Formula & Symmetry & Method & CBM effective mass [m₀] \\
\hline
Al3Ga2P3Se3 & Pmm2 & r2SCAN & 0.40 \\
tetragonal CsRbTe & P4$_{2}$/mmc & LDA & 0.29 \\
KNa2CaH5 & Immm & AM05 & 0.66 \\
MgGa2Se4 & P-42m & SOGGA & 0.15 \\